{"formula": "Na2ClBr", "sg": "R-3m", "case": "(11-20) surface, 15.9 Å film", "xc": "DFT-PBE", "E_vac − E_CBM [eV]": 1.88}
{"formula": "C2 Pb1 Si1(11-20) surface", "sg": "R3m", "case": "6.8 Å film", "xc": "DFT-PBEsol", "E_vac − E_CBM [eV]": 3.74}
{"formula": "lead fluoride(111) surface", "sg": "Fm-3m", "case": "10.4 Å film", "xc": "DFT (LDA)", "E_vac − E_CBM [eV]": 3.00}
{"formula": "I1 P1 Zn2", "sg": "R3m", "case": "2D form, 3 layers", "xc": "PBE+D3", "remark": "doubtful", "E_vac − E_CBM [eV]": 3.48}
{"formula": "In2 S1 Se1(100) surface", "sg": "Pmn21", "case": "8.2 Å film", "xc": "PBE+D3(BJ)", "E_vac − E_CBM [eV]": 4.39}
{"formula": "cubic boron arsenide(110) surface", "sg": "F-43m", "case": "15.2 Å film", "xc": "DFT (r2SCAN)", "E_vac − E_CBM [eV]": 4.75}
{"formula": "Ga1 N3 Sc2(010) surface", "sg": "Immm", "case": "4.5 Å film", "xc": "DFT-PBE", "E_vac − E_CBM [eV]": 2.63}
{"formula": "Al1 As1 Ga1 N1(11-20) surface", "sg": "P3m1", "case": "3.6 Å film", "xc": "DFT-PBEsol", "E_vac − E_CBM [eV]": 3.27}